Simulation summary

pyrochlore Ti2Y2O7 / r2SCAN / mass that the first step takes up as Si 4.0 %